| crystal | method | remark | d-band center position of Ir in the first atomic layer, with E_F as zero [eV] |
|---|---|---|---|
| iridium (111) surface with a quarter of its top-layer atoms replaced by magnesium | r²SCAN+rVV10 | the added element's arrangement is assumed | -2.08 |
| pseudomorphic 2 ML Ir/Rh(111) | PBEsol | the added element's arrangement is assumed | -2.35 |